We ran HSE06-D3(BJ)//r²SCAN+rVV10 on the reaction O-BBr2* + H2O → O-BBr(OH)* + HBr (co-reactant's ligand exchange; following O-H* + BBr3 → O-BBr2* + HBr; the grafted B is bonded to one O of the surface) on low-cristobalite SiO$_2$(101) carrying 4.9 single (Q³) SiOH groups per 100 Å² (calculated in a cell of 1.63 square nanometers) and found that its slab ε$_{LUMO}$ referenced to the vacuum level (after the step, any evolved gas removed) is -1.29 eV.